tetragonal Hf₂CN (No. 141) / rev-vdW-DF2 (remark: doubtful: it includes the strain energy of another functional's geometry) / energy of formation: -1.66 eV/atom
paraelectric BaAl₂O₄ / GGA-PBEsol (remark: doubtful: the cell is unstable against strain in DFT) / elastic constant C11: 141.1 GPa / elastic constant C12: 65.97 GPa / elastic constant C13: 49.23 GPa / elastic constant C33: 214.7 GPa / elastic constant C44: -12.68 GPa
trigonal InGa₂N₂As (No. 156), neutral vacancy on the Ga sublattice (VGa) (next to 4 N), 48-atom cell / HSE06 / theoretical gap between filled and empty levels: 0.000 eV
ScSH (P-6m2), (11-20) surface, 3.5 Å film / LDA / electron affinity: 6.06 eV
Ca5ZnO6 (C2/m) / HSE06 / energy of formation: -2.70 eV/atom
triclinic Cs₂CeI₃Br₃ (No. 1) / SOGGA / volume: 40.3 Å³/atom
antifluorite Mg₂C / evGW@r²SCAN / theoretical widest gap near the Fermi level: 1.073 eV / theoretical gap between filled and empty levels: 1.073 eV
tetragonal SrCaTe₄ (No. 125), (100) face, 13.7 Å film / N12 / theoretical band gap: 0.76 eV
tetragonal Hf₄NiGe (No. 97) / PET-OMat-S (machine-learned potential) / volume: 18.9 Å³/atom
monoclinic Ti₂Pt₂Se₇Te (No. 6) / optB88-vdW / density of states within about 0.4 eV of the Fermi level: 0.405 states/eV per atom
Nb5Si3 (Fmmm), Co substituting for Si (site 1 of 3), 1 in 12 / GGA-PBEsol / density of states within about 0.4 eV of the Fermi level: 0.500 states/eV per atom
tetragonal LaRh₄Sn₆ (No. 121), (001) face, 14.4 Å film / r²SCAN / surface energy: 1.06 J/m2
MgCN2 (R-3m), Mn substituting for Mg, 1 in 8 / r²SCAN / lattice constant a: 3.272 Å / lattice constant c: 14.15 Å / mean distance from the doped site to its 6 nearest neighbours: 2.231 Å / change in volume per atom: 0.669 %
orthorhombic MnPt₅ (No. 65), (010) face, 11.7 Å film / PBEsol+DMFT / largest lasting moment of a d shell in the paramagnet: 3.915 μB / largest instantaneous moment of a d shell: 4.026 μB
post-perovskite MgGeO₃ (No. 63), Fe substitutional on Ge (FeGe), 16.7% Fe / r²SCAN / net spin moment of the cell: 4 μB / largest spin moment on one atom: 3.276 μB
tetragonal Sc₃Rh₂Al (No. 123) / r²SCAN / volume: 17.5 Å³/atom